crystal & system & theory & remark & result \\
\hline
the aqueous equilibrium [WO2(O2)(OH)]⁻ ⇌ [WO3(O2)]²⁻ + H⁺ & ligand, in any protonation state: peroxide & PBE0-D3(BJ)/SMD//B3LYP-D4 with no outer waters and a literature proton hydration energy & the same calculation in ωB97M-V/SMD missed its lab check; the method's mean absolute error on like measurements is 4.1 log units & pKa at 25 °C 12.4 \\
dissociation of [Ce(C$_{2}$O$_{4}$)(H$_{2}$O)$_{6}$]⁺ into [Ce(C$_{2}$O$_{4}$)(OH)(H$_{2}$O)$_{4}$], H$_{2}$O and H⁺ in water & ligand, in any protonation state: oxalate & r2SCAN-D4/SMD//B3LYP-D4 with 12 explicit outer waters & the same calculation in ωB97M-V/SMD missed its lab check; the method's mean absolute error on like measurements is 2.6 log units; Ce's f orbital was held fixed, which can move it by several kJ/mol & pKa at 25 °C 5.1 \\
the aqueous equilibrium [TeOF2(OH)3]⁻ ⇌ [TeO2F2(OH)2]²⁻ + H⁺ & - & ωB97M-V/SMD//B3LYP-D4 with no outer waters and a literature proton hydration energy & this method missed its lab check; the method's mean absolute error on like measurements is 4.1 log units & pKa at 25 °C 10.6; standard Gibbs energy of reaction at 25 °C 60.7 kJ/mol \\
solution equilibrium H$_{2}$S ⇄ HS⁻ + H⁺ (solvent: water) & ligand, in any protonation state: sulfide & ωB97M-V/SMD//B3LYP-D4 with no outer waters and a literature proton hydration energy & this method missed its lab check; the method's mean absolute error on like measurements is 3.0 log units & pKa at 25 °C 12.6; standard Gibbs energy of reaction at 25 °C 71.7 kJ/mol \\